Ta2NiPt (space group Pmm2) (under 2 GPa pressure) was studied in r2SCAN+SOC, where its average volume per atom equals 15.1 Å3/atom. Ta3Mo5 (space group R32) was studied in PBEsol+DMFT, where its largest paramagnetic-state d-shell local moment at long times equals 0.066 Bohr magnetons, its instantaneous d-shell moment (maximum over sites) equals 1.774 Bohr magnetons and its quasiparticle mass enhancement equals 1.074. LaCoAs2 (space group P4/nmm) was studied in PBEsol, where its volumetric mass density equals 7.437 g/cm3, its mean nearest-neighbour (NN) spacing equals 2.623 angstrom, its length of lattice vector a equals 3.894 angstrom, its c lattice constant equals 10.24 angstrom and its average distance from the As site to the atoms in its nearest-neighbour shell equals 2.739 angstrom. chalcopyrite CdGeAs2 (space group I-42d) (at 2 GPa) was studied in MACE-MPA-0 (machine-learned potential), where its average volume per atom equals 25.4 Å3/atom.